Computed values

[DFT (PBEsol)] Ti6AlInC2 (Pmma, No. 51), ε_biax = +3% in the (100) plane: a-axis length = 5.794 Å, unit-cell edge length b = 4.295 Å, c-axis length = 12.15 Å, theoretical density = 4.974 g cm⁻³, average nearest-neighbour interatomic distance = 2.265 Å, minimum first-shell coordination distance d_min of Al = 2.898 Å
[DFT (PBEsol)] BaSrTi2O6 (Imm2, No. 44), ε_biax = -0.75% in the (001) plane: a-axis length = 5.538 Å, unit-cell edge length b = 7.785 Å, c-axis length = 5.621 Å, theoretical density = 5.710 g cm⁻³, average nearest-neighbour interatomic distance = 2.059 Å, minimum first-shell coordination distance d_min of Ba = 2.740 Å
[DFT (PBEsol)] cubic perovskite SrZrO3, relaxed at 5 GPa from Pm-3m: a-axis length = 4.088 Å, theoretical density = 5.512 g cm⁻³, average nearest-neighbour interatomic distance = 2.214 Å, shortest Zr–X distance (X any atom) = 2.044 Å; vs experiment: SrZrO3 (cubic perovskite, Pm-3m) at ambient pressure: a = 4.154 Å; SrZrO3 (cubic, Pm-3m) at ambient pressure: density 5.48 g/cm³ (theoretical density)
[PBE+U] Pd2CrO4 (Fd-3m, No. 227): a-axis length = 8.803 Å
[DFT (PBE)] Hg2SeTe (R-3m, No. 166), at 1.5 gigapascals: a-axis length = 4.180 Å, c-axis length = 20.62 Å, theoretical density = 9.700 g cm⁻³, average nearest-neighbour interatomic distance = 2.935 Å, minimum first-shell coordination distance d_min of Se = 2.907 Å, first-shell Se bond distance (max.) = 2.907 Å
[DFT (PBE)] cubic double perovskite Ba2BiTaO6: a-axis length = 8.678 Å, theoretical density = 7.730 g cm⁻³, average nearest-neighbour interatomic distance = 2.250 Å, minimum first-shell coordination distance d_min of Ta = 2.003 Å, first-shell Ta bond distance (max.) = 2.003 Å
[DFT (r2SCAN)] chalcopyrite ZnSnAs2: a-axis length = 5.864 Å, c-axis length = 11.77 Å, theoretical density = 5.481 g cm⁻³, average nearest-neighbour interatomic distance = 2.505 Å; vs experiment: a = 5.851, c = 11.704 Å (chalcopyrite, 298 K), density 5.53 g/cm³ (298 K, pycnometry)
[DFT (PBE)] Fe3Ni3Si2 (Pmmm, No. 47), ε_biax = -2% in the (100) plane: a-axis length = 3.541 Å, unit-cell edge length b = 3.567 Å, c-axis length = 6.971 Å, theoretical density = 7.540 g cm⁻³, average nearest-neighbour interatomic distance = 2.470 Å, minimum first-shell coordination distance d_min of Fe = 2.464 Å
[DFT (PBE)] SnSi7C8 (R3m, No. 160): a-axis length = 3.158 Å, c-axis length = 62.16 Å, theoretical density = 3.816 g cm⁻³, average nearest-neighbour interatomic distance = 1.901 Å
[DFT (PBEsol)] SnGe2SiO8 (Immm, No. 71): a-axis length = 5.850 Å, unit-cell edge length b = 6.257 Å, c-axis length = 6.387 Å, theoretical density = 5.967 g cm⁻³, average nearest-neighbour interatomic distance = 1.851 Å, minimum first-shell coordination distance d_min of Si = 1.772 Å
[PBE+D3(BJ)] In2SbBi (P4mm, No. 99), ε_biax = -1.2% in the (110) plane: a-axis length = 4.880 Å, c-axis length = 4.723 Å, theoretical density = 8.275 g cm⁻³, average nearest-neighbour interatomic distance = 3.074 Å, minimum first-shell coordination distance d_min of In = 3.060 Å, first-shell In bond distance (max.) = 3.772 Å
[DFT (r2SCAN)] W3Mo2 (C2/m, No. 12), ε_biax = +0.8% in the (001) plane: a-axis length = 10.09 Å, unit-cell edge length b = 3.190 Å, c-axis length = 7.093 Å, theoretical density = 15.41 g cm⁻³, average nearest-neighbour interatomic distance = 2.741 Å, minimum first-shell coordination distance d_min of W = 2.740 Å
[DFT (r2SCAN)] Nb2Mo3 (C2/m, No. 12), uniaxial [100] strain of +2%: a-axis length = 13.46 Å, unit-cell edge length b = 4.485 Å, c-axis length = 2.772 Å, theoretical density = 9.509 g cm⁻³, average nearest-neighbour interatomic distance = 2.750 Å, minimum first-shell coordination distance d_min of Mo = 2.730 Å
[PBE+U] Fe2Pb3O8 (C2): a-axis length = 9.732 Å, unit-cell edge length b = 5.982 Å, c-axis length = 7.184 Å, β angle of the conventional unit cell = 98.10 degrees
[DFT (PBEsol)] HfTiN (Cmmm, No. 65), uniaxial [001] strain of +2.4%: a-axis length = 6.924 Å, unit-cell edge length b = 7.432 Å, c-axis length = 3.194 Å, theoretical density = 9.712 g cm⁻³, average nearest-neighbour interatomic distance = 2.116 Å, minimum first-shell coordination distance d_min of Ti = 2.084 Å
[PBE+U] EuPd2Ge (Pnma, No. 62): a-axis length = 7.756 Å, unit-cell edge length b = 7.098 Å, c-axis length = 5.834 Å